First-principles data

r²SCAN gives cubic In2Pt2O7 (space group No. 227) a K0 of 222 GPa.
r2SCAN+rVV10 gives monoclinic Co3ZrSi2 (space group No. 12) a K0 of 186 GPa.